DFT results

Formula  Symmetry  System  Functional  Remark  Result
reaction Co(iPr-dad)2* → Co(CH3CH(CH3)NCHCNCH(CH3)CH3)(iPr-dad)* + H* on Si-terminated CoSi2(111)  -  iPr-dad: 1,4-diisopropyl-1,4-diazabutadiene  harmonic transition-state theory on r2SCAN+rVV10//rev-vdW-DF2  the same calculation in rev-vdW-DF2 missed its lab check on barriers; close to its periodic image, so may depend on the cell's size  log10 of the reverse rate constant in s⁻¹ at 300 °C, per site at unit coverages -17.1
a-SiO2 with a surface OH coverage of 4.1 per nm²  -  reaction O-H* + Hf(OiPr)4 → O-Hf(OiPr)3* + iPrOH (Hf(OiPr)4 = tetraisopropoxohafnium) at a full inhibitor layer of acetic acid (bound by AcOH + OH* → C2H3O2* + H2O; 3.4 per nm²), less one molecule per cell,, in-plane cell area 1.45 nm², pressure of the gas 10 Pa  transition-state theory on HSE06-D3(BJ)//r2SCAN+rVV10  not checked against measurements; one patch of a glass that a learned potential made; the separated products may be too high; the slab has a lower form; with estimated vibrations  −k_B d ln k_des/d(1/T) of the gaseous product at 250 °C 0.72 eV; log10 of the first-order rate constant for desorption of the gaseous product in s⁻¹ at 250 °C 10.7
gas-phase dissociative electron attachment e⁻ + MoOCl(OEt) → MoO(OEt) + Cl⁻  -  -  B2GP-PLYP-D3(BJ)//ωB97X-D3(BJ)  not checked against measurements  thermochemical reaction threshold ΔE(0 K) 0.86 eV
gas-phase dissociative electron attachment e⁻ + ReO3(OMe) → ReO3⁻ + OCH3  -  -  PBE0-D3(BJ)//ωB97X-D3(BJ)  not checked against measurements  thermochemical reaction threshold ΔE(0 K) 0.72 eV
4H-SiC (P63mc) with Al on 0.781% of the Si sites (3.8×10²⁰ cm⁻³)  -  periodic array of neutral dopants, site beside 4 C (hexagonal), at the undoped r2SCAN lattice, site symmetry 3m  DFT (r2SCAN)  the same calculation in HSE06 missed its lab check; another form is close in energy, and other methods may prefer it  effect of spin-orbit interaction on the optical effective mass m*_opt (pure host, rigid bands, equal hole count) 1 %
gaseous Zn(OH)(Me-amd)  -  name: (N,N'-dimethylacetamidinato)(hydroxo)zinc  binary-encounter-Bethe (BEB) theory on Hartree-Fock orbitals with an ωB97M-V threshold  not checked against measurements  total electron ionization (EI) cross-section maximum 18.0 Å²; electron ionization (EI) cross-section peak energy 84 eV
clean W(110)  -  ordered monolayer of the alcohol C8H18O (R-OH → RO* + ½ H2, R = octyl), molecules packed at 4.04 per nm², 2 to a cell  rev-vdW-DF2  not checked against measurements  SAM formation energy per molecule vs the unfunctionalized surface and gas-phase precursor (negative if exothermic) -2.16 eV; SAM formation energy per area vs the unfunctionalized surface and gas-phase precursor (favorable when negative) -8.7 eV/nm²; substrate work function before coating 5.07 eV
GaN  -  O_N–F_i, lowest formation energy configuration for each q  hybrid DFT (HSE06)  not checked against measurements  defect relaxation volume for q = 0 8.8 Å^3; strain derivative of the formation energy in charge state 0 under tensile biaxial strain in the (001) plane -84 meV/%; ∂E_form/∂ε for [100] uniaxial loading with free lateral relaxation, tensile strain positive, charge 0 -29 meV/%
free pair of neutral molybdenum and xenon atoms  -  energetically lowest electronic state obtained  scalar-relativistic r2SCAN  -  energy separation of the two lowest-lying electronic configurations found at an internuclear distance of 1.3 Å 0.18 eV; energy separation of the two lowest-lying electronic configurations found at an internuclear distance of 1.4 Å 0.03 eV; energy separation of the two lowest-lying electronic configurations found at an internuclear distance of 1.5 Å 0.48 eV; energy separation of the two lowest-lying electronic configurations found at an internuclear distance of 1.6 Å 0.91 eV; energy separation of the two lowest-lying electronic configurations found at an internuclear distance of 1.8 Å 0.96 eV; energy separation of the two lowest-lying electronic configurations found at an internuclear distance of 2 Å 0.55 eV
intermediate in the aqueous cleavage of the Si-O bond of Si(CH3)3-OSi(OH)3 (a cluster model of a silylated oxide or low-k film) by OH⁻ with N(CH3)4⁺  -  3 further explicit waters, etchant at 1 mol/L, its parts already together, associative path; at this point: adduct  B3LYP-D4/C-PCM  -  Si-O bond distance (bond to the leaving group) 1.948 Å
H-transfer step from adsorbed IrH(PF3)4 to the Ir(111) surface, IrH(PF3)4* → Ir(PF3)4* + H*  -  -  RPBE//rev-vdW-DF2  no saddle, as the path falls straight to the products; further bonds break past the saddle  maximum energy along the proposed reaction path, relative to the gas-phase reactant 1.42 eV
t-phase Hf0.5Zr0.5O2 (P42/nmc) with 3.12% Mn (cation-site basis) and 1.56% compensating O vacancies (O-site basis)  -  unstressed, disorder represented by a single Zr16Hf15MnO63 quasirandom cell  r2SCAN+rVV10  not checked against measurements  B_H 175 GPa; polycrystalline shear modulus in the Hill approximation 59 GPa
hexagonal ZnO  P63mc  O-site I at an IDB* on the (10-10) plane, defect charge of +1  HSE06 on r2SCAN geometries  not checked against measurements  segregation energy at the site closest to the fault plane (negative = bound) -0.013 eV; ΔE_seg (most favorable site near the fault, negative = segregation favored) -0.068 eV
diamond cubic Si  Fd-3m  vacancy of Si next to interstitial F, charge +1, Cs symmetry, atom: the defect's F, with 1 Si as neighbours  DFT (r2SCAN)  the structure may be metastable in r2SCAN  on-site force constant along the stiffest axis (all other atoms fixed) 21.1 eV/Å²; on-site IFC (intermediate axis, other atoms fixed) 1.54 eV/Å²; minimum principal value of the onsite force-constant tensor Φ_ii (all other atoms clamped) 1.45 eV/Å²
InGaZnO4 quenched into the amorphous state at 270 K ps⁻¹  -  Zn atom (bonded to 4 O; 3.54 Å from the defect) at an O vacancy holding two H (charge 0; as two H on metals; the missing O was bonded to 1 In, 1 Ga and 2 Zn; nearest metals Ga at 1.8 Å, Zn at 2.0 Å, In at 2.2 Å, Zn at 2.3 Å and In at 3.6 Å)  HSE06 on r2SCAN geometries  such values missed their lab check; a learned potential made the glass  ⁶⁷Zn quadrupole coupling C_Q (eQV_zz/h) 24.9 MHz
amorphous indium gallium zinc oxide with an atomic ratio of In:Ga:Zn = 3:1:2  -  In atom (neighbours O at 2.07, 2.08, 2.16, 2.41 and 2.61 Å; H at 1.92 Å; nearest metal Zn at 3.24 Å; 1.92 Å from the defect) at an O vacancy holding one H (charge +1; as H on metal; the missing O was bonded to 3 In; nearest metals In at 2.0 Å, In at 2.0 Å, In at 2.2 Å, Ga at 3.5 Å and Zn at 3.7 Å)  HSE06 on r2SCAN geometries  such values missed their lab check, which had only other elements; a learned potential made the glass; the sign means little, as η is near 1  quadrupole coupling constant C_Q of ¹¹⁵In -145 MHz; quadrupole asymmetry parameter η 0.87
an O vacancy near the interface of amorphous Al2O3 on amorphous InGaZn4O7  -  0.2 Å into the amorphous InGaZn4O7 from interface 2, total charge +1, reaction: H in the O vacancy → the vacancy + H on a nearby anion  HSE06 + transition-state theory with a kT/h prefactor  one path at one site in one model; may include a change elsewhere in the stack; the end differs between HSE06 and r2SCAN; not checked against measurements  log10 of the backward rate constant in s⁻¹, including ZPE correction, at 125 °C -8.3; log10 of the backward rate constant in s⁻¹, including ZPE correction, at 400 °C 0.6
fluorinated monoclinic ZrO2(-111), with 18.0 F per nm²  -  etch step *ZrF4 + HCl(g) → *ZrF4-Cl + H (on 1 O) (HCl splitting its H-Cl bond), at a site with one Zr that starts bonded to O at 1.97, O at 1.99, O at 2.24, F at 2.02, F at 2.07, F at 2.16 and F at 2.36 Å, 1.33 nm² cell  RPBE//r2SCAN+rVV10  not checked against measurements; the surface is metastable, as it has a lower form  E_ads of the reactant (negative if bound) 0.22 eV
tetragonal (P42/nmc) Hf0.5Zr0.5O2 co-doped with 3.12 at.% Al and 3.12 at.% Ta (cation basis)  -  unstressed, disorder represented by a single Hf15Zr15AlTaO64 quasirandom cell  r2SCAN+rVV10  the cell is held, and may deform if free  effective IR-active phonon frequency 183 cm⁻¹
gas-phase dissociation IrCp(CO)2 → Ir(CO)2 + Cp  -  -  B2GP-PLYP-D3(BJ)//ωB97X-D3(BJ)  not checked against measurements  BDE(0 K) 4.39 eV
the reaction Ru(Me-amd)(CO)* → Ru(Me-amd)* + CO* on Al-terminated RuAl(100)  -  Me-amd: N,N'-dimethylacetamidinate  optB88-vdW//rev-vdW-DF2  this method puts whole depositions too far uphill  reaction energy at infinite separation of the adsorbed species 2.26 eV
free-standing (110) slab of polar orthorhombic (Pca21) Hf0.5Zr0.5O2 with 8 cation layers  -  polar axis along c, alternating Hf and Zr planes, 1 NH3 adsorbed per 37 Å² surface cell on each side  r2SCAN+rVV10  not checked against measurements  mean cation–NH2 bond distance for 2-fold coordinated NH2 at the surface 2.33 Å; average Bader charge on surface NH2 groups coordinated to 2 metal atoms -0.62 e; average metal–oxygen bond distance for surface O bonded to 3 cations 2.10 Å; average net atomic charge (Bader) of surface oxygen with 3 cation neighbors -1.31 e; average M–OH bond length for surface OH coordinated to 1 cation 1.96 Å; average Bader charge of surface OH bonded to 1 cation -0.67 e
free pair of neutral phosphorus and manganese atoms  -  lowest electronic state found, relative to the separated-atom limit  scalar-relativistic Hartree-Fock  not checked against measurements  interatomic potential at 1.8 Å 3.226 eV; interatomic potential at 2 Å 1.209 eV
clean Ru(0001)  -  Mg atom (bonded to 2 C, and to 4 Ru of the surface) of intact adsorbed MgCp2, θ = 0.99 nm⁻²  r2SCAN ΔSCF on r2SCAN+rVV10 geometries  not checked against measurements; partly dissociated, with a bond stretched by over 18%  core-level Mg 2p3/2 binding-energy shift (relative to Mg bonded to 10 C in gaseous MgCp2, after adding the adsorbate-free surface's work function) -1.88 eV; initial-state part of the Mg 2p3/2 shift (relative to Mg bonded to 10 C in gaseous MgCp2, after adding the adsorbate-free surface's work function) 1.15 eV; final-state (screening) part of the Mg 2p3/2 shift (relative to Mg bonded to 10 C in gaseous MgCp2, after adding the adsorbate-free surface's work function) -3.03 eV
orthorhombic GeSe  -  Hf_Ge defect  DD-RSH-CAM  spin-orbit coupling matters here, and is left out; a less sure level; less sure for a partly filled d or f shell  (2+/1+) defect level above the top of the valence band 0.79 eV; (2+/1+) defect level below the bottom of the conduction band 0.50 eV; (1+/0) defect level above the top of the valence band 1.08 eV; (1+/0) defect level below the bottom of the conduction band 0.21 eV
surface-hydroxylated α-Al2O3(0001) with bridge-bonded OH at an areal density of 15.3 nm⁻²  -  band of the Al-O stretch of OH bonded to two Al (mixed with the bend of OH bonded to two Al; 2 modes per cell) at the reacting site after the step O-H* + O-MoF5* → (O)2MoF4* + HF (earlier: MoF6 binds at O-H and loses F as HF), computational cell 1.4 nm² in area  r2SCAN+rVV10  not checked against measurements; the product may have lower forms; less sure, as it couples to atoms that were held  IR intensity per cell with the field normal to the surface 28 km/mol
cyclo[CH(O)CHCHCHCH](ads) → CHCHCHCHCHO(ads) on Cu(111)  -  -  rev-vdW-DF2  not checked against measurements  reaction energy at infinite separation of the adsorbed species 0.16 eV
monoclinic (P21/c) HfO2 with Y on 12.5% of the cation sites and compensating vacancies on 3.12% of the O sites, with the dopants clustered on neighbouring sites  -  unstrained Hf28Y4O62 supercell  DFT (LDA)  not checked against measurements  smallest pseudocubic lattice constant 5.106 Å; intermediate edge length of the pseudocubic cell 5.152 Å; longest pseudocubic lattice parameter 5.256 Å
free pair of neutral calcium and cadmium atoms  -  lowest electronic state found, relative to the separated-atom limit  scalar-relativistic Hartree-Fock  not checked against measurements  interatomic potential at 0.6 Å 988.0 eV; interatomic potential at 0.7 Å 572.0 eV; interatomic potential at 0.8 Å 343.2 eV; interatomic potential at 0.9 Å 216.8 eV; interatomic potential at 1 Å 143.0 eV; interatomic potential at 1.1 Å 97.29 eV
the gas-phase dissociative electron attachment e⁻ + ReCl3 → ReCl2⁻ + Cl  -  -  PBE0-D3(BJ)//ωB97X-D3(BJ)  not checked against measurements  thermochemical reaction threshold ΔE(0 K) 1.29 eV
amorphous indium gallium zinc oxide with an atomic ratio of In:Ga:Zn = 1:1:2  -  O atom (bonded to 3 Ga; 2.86 Å from the defect) at an O vacancy (charge +2; the missing O was bonded to 1 In and 2 Ga; nearest metals In at 2.2 Å, Ga at 3.0 Å, Ga at 3.0 Å, Zn at 3.1 Å and Ga at 3.4 Å)  LAK on r2SCAN geometries  such values missed their lab check; a learned potential made the glass  C_Q(¹⁷O) 5.05 MHz
TiSi2  Cmcm  O migration by the interstitial mechanism, at the highest saddle for diffusion along [001], O next to 3 Si and 1 Ti  DFT (r2SCAN)  -  d_min(O-Si) 1.68 Å; d_min(O-Ti) 2.02 Å; distance from O to the nearest ideal Si lattice site 1.12 Å; O jump distance 1.34 Å